Computed values

[DD-PBE0 on HSE06 geometries] baddeleyite (ZrO2), point defect Ir_Zr, charge 0, spin 1/2, about C1 symmetry, nucleus: Ir with 6 O at 1.94 to 2.12 Å, part of the defect and with the most spin (remark: transition-metal guests' couplings missed their lab check; the orbital term is left out, and may be large; the isotropic part lacks core polarization): anisotropic ¹⁹³Ir hyperfine constant b (A∥ = a + 2b) = -21.9 MHz
[HSE06 hybrid DFT] AlN, point defect Ir_Al, charge +1, spin 1/2, about C1 symmetry, nucleus: Ir with 4 N at 1.97 to 2.06 Å, part of the defect and with the most spin (remark: transition-metal guests' couplings missed their lab check; the orbital term is left out, and may be large; the isotropic part lacks core polarization; in a test radical the isotropic part was over 25% off the all-electron value): anisotropic ¹⁹³Ir hyperfine constant b (A∥ = a + 2b) = 24.6 MHz